Simulation summary

r²SCAN run on Al3 Ti1 (I4/mmm) finished: mean energy of a set of vacancies = 1.64 eV